Simulation summary

half-Heusler HfPtGe (space group F-43m) by HSE06 -> volume 19 Å³ per atom